First-principles data

ordered In0.5Ga0.5Se (P2/m) by DFT (PBE) => average bond length from Se to its 6 closest atoms 2.884 Å